Calculated properties

| Crystal | Symmetry | System | Functional | Remark | Electron work function [eV] |
|---|---|---|---|---|---|
| MgNi4As2 | P42/mnm | (001) surface, 5.5 Å film | HSE06 hybrid DFT | - | 4.46 |
| RhCo3Ni2 | P3m1 | (11-20) surface, 6.3 Å film | r2SCAN meta-GGA | - | 4.44 |
| AlCe | - | film, in (110) orientation,, about 9 Å thick | PBEsol+SOC | - | 3.02 |
| (100)-oriented Zn₂Ni₆Pt surface | C2/m | 7.6 Å film | DFT (PBEsol) | - | 4.48 |
| (010)-oriented Cu₇Pt₅ surface | C2/m | 4.0 Å film | r2SCAN meta-GGA | - | 4.77 |
| (001)-oriented GaPdBa surface | P2₁3 | 10.2 Å film | r2SCAN+SOC | - | 2.78 |
| (110)-oriented Cr₂WTiN₂ surface | P4mm | 4.1 Å film | DFT (PBEsol) | - | 4.12 |
| (101̄0)-oriented RhCrAs surface | P6̄2m | 16.6 Å film | DFT (PBEsol) | not the ground state | 4.45 |